Calculated properties

[MS1] La6Ga2NO [Fm-3m], neutral La interstitial, 30-atom cell, from the pure elements (remark: doubtful: it includes the strain energy of another functional's geometry): formation energy = 2.81 eV
[r2SCAN+SOC] LaTa6Sn6 intermetallic [P6/mmm], neutral vacancy on the tin sublattice (site 1 of 3), simulation box of 26 atoms: density of states within about 0.4 eV of the Fermi level = 0.519 states/eV per atom
[MS0] BeZn2Te3 [Imm2], (100) surface, 10.4 Å film: electron affinity = 3.20 eV
[vdW-DF2] In3GaAl4As8 [Pm]: formation energy = -0.42 eV per atom
[HSE06] As5B3Ga3N [P2]: calculated widest gap near the Fermi level = 0.582 eV, calculated gap between filled and empty levels = 0.582 eV
[r²SCAN] Sn4SiGe5 [Cm], In substituting for Sn (site 2 of 4), 1 in 12: density of states within about 0.4 eV of the Fermi level = 0.115 states/eV per atom
[PBEsol+DMFT] W2V2S2Te5Se [Cm]: largest lasting moment of a d shell in the paramagnet = 0.363 μB, largest instantaneous moment of a d shell = 1.888 μB, mass enhancement of the quasiparticles = 1.197
[r²SCAN] Hf3CoGe2 [Pnma]: density of states within about 0.4 eV of the Fermi level = 0.572 states/eV per atom
[r²SCAN] YbVO3 (ytterbium vanadium oxide) [Pnma] (remark: 4f moments left out): density of states within about 0.4 eV of the Fermi level = 0.326 states/eV per atom, spin polarisation near the Fermi level = 97.95 %, largest spin moment on one atom = 1.041 μB [measured: ordered moment 1.2 μB (distorted perovskite, for V, 4.2 K, neutron diffraction)]
[r²SCAN] Fe6CoNi5Pt2 intermetallic [Amm2] (remark: doubtful: the cell and its end members may not have kept one structure): energy of mixing from Fe3Co3Pt and Fe3Ni3Pt in the I4mm structure = 4.271 meV/atom
[MS-B86bl] CaTi2O4-type Fe3O4, arsenic at the oxygen position (site 2 of 3), site fraction 1/24: largest spin moment on one atom = 3.875 μB
[mTASK] NbS2H [R3m]: hole mass (harmonic mean over directions) = 0.800 m_e
[TASK] Sc5Ni4Zn intermetallic [P4/mmm], (101) facet, 12.4 Å slab (remark: doubtful): density of states within about 0.2 eV of the Fermi level = 0.669 states/eV per atom
[PBEsol] Ti5Pt3 intermetallic [Cmmm], neutral vacancy on the titanium sublattice (site 1 of 3), simulation box of 32 atoms: density of states within about 0.4 eV of the Fermi level = 1.272 states/eV per atom
[SOGGA] LuNi intermetallic [Pnma], (010) facet, 6.0 Å slab: work function = 3.70 eV
[r2SCANh+SOC] Al4Ga2N3P3 [P3m1]: calculated widest gap near the Fermi level = 0.303 eV, calculated gap between filled and empty levels = 0.303 eV
[MACE-MPA-0 (machine-learned potential)] FePt2Ga [I4/mmm]: elastic constant C44 = 64.06 GPa, Poisson's ratio (Hill average) = 0.364, longitudinal speed of sound in a polycrystal = 4.154 km/s, transverse speed of sound in a polycrystal = 1.919 km/s, elastic Debye temperature = 263.4 K
[HSE06] Ti2IrSi2 (titanium iridium silicide) [C2/m], (010) facet, 5.8 Å slab (remark: doubtful: it includes the strain energy of another functional's geometry): surface energy = 2.54 J/m²
[HSE06] Y2CrMnO6 (yttrium chromium manganese oxide) [P2_1/c], (010) facet, 11.3 Å slab (remark: not the ground state): net magnetic moment = 0.70 μB per atom
[HSE06] MgO5Si2 [Cmcm]: volume = 9.5 Å³ per atom
[LDA] YCo2Si2 (yttrium cobalt silicide) [I4/mmm], iron at the cobalt position, Fe doping level: 25%: density of states within about 0.4 eV of the Fermi level = 0.595 states/eV per atom
[HSE06] NbW6Mo intermetallic [P4/mmm], neutral molybdenum-on-tungsten antisite defect (site 3 of 3), supercell size: 32 atoms, reference: pure elements (remark: doubtful: it includes the strain energy of another functional's geometry): formation energy = -0.03 eV
[PET-OMat-S (machine-learned potential)] PuRu intermetallic [Pm-3m], (110) facet, 7.0 Å slab: surface energy = 1.00 J/m²
[r2SCAN+SOC] CrB-type NbB [Cmcm], Zn substituting for Nb, 1 in 14 (remark: doubtful: it includes the strain energy of another functional's geometry): substitution energy = 3.28 eV
[HISS] Ti2Ni3Cu3 [R32], (10-10) surface, 3.9 Å film: density of states within about 0.2 eV of the Fermi level = 0.373 states/eV per atom
[vdW-DF-cx] RhIn5 intermetallic [Pmma], thallium at the indium position (site 2 of 4), site fraction 1/20: density of states within about 0.4 eV of the Fermi level = 0.369 states/eV per atom
[r²SCAN] Pt3Ni4 intermetallic [R-3m], (11-20) facet, 4.0 Å slab: mean distance to the nearest neighbour = 2.443 Å, distance between the film's outermost nuclei = 2.640 Å, shortest distance between two atoms = 2.246 Å
[r2SCAN+rVV10] CaNiSb2 (calcium nickel antimonide) [P4/nmm], (100) facet, 6.5 Å slab: density of states within about 0.2 eV of the Fermi level = 0.691 states/eV per atom
[r2SCAN+SOC] AcAt3 [P6_3/m], (0001) facet, 12.3 Å slab (remark: doubtful: it includes the strain energy of another functional's geometry): surface energy = 0.24 J/m²
[PBEsol] RaI4 [P-1]: formation energy = -1.30 eV per atom
[rev-vdW-DF2] PbSnSe2 (lead tin selenide) [P4/nmm], (100) facet, 4.4 Å slab: calculated band gap = 1.20 eV
[HISS] AgIn intermetallic [P2_1/m], (100) facet, 9.7 Å slab (remark: doubtful: it includes the strain energy of another functional's geometry): surface energy = 0.52 J/m²